We ran r2SCAN meta-GGA on Ba2BiAsO6 [R-3] (on the lattice of Ba2BiSbO6) (remark: doubtful) and found that its average electron effective mass is 0.30 m0.